{"compound": "Sr2V3O9", "space_group": "Cc", "method": "r2SCAN+U", "formation energy of a surface O vacancy [eV]": 3.06}
{"compound": "BeZn3Cd8Mg4Te16", "space_group": "I-4", "method": "HSEsol", "calculated band gap including spin-orbit coupling [eV]": 1.86, "density [g cm⁻³]": 5.32, "decomposition energy (negative if stable) [meV atom⁻¹]": 12}